Measurements on TaPt (phase not stated) find a band gap of 0 eV (a metal, no gap). the Ta-Pt compound TaPt (space group R-3m, #166) was studied in HSE12s, where its theoretical band gap equals 0.00 eV.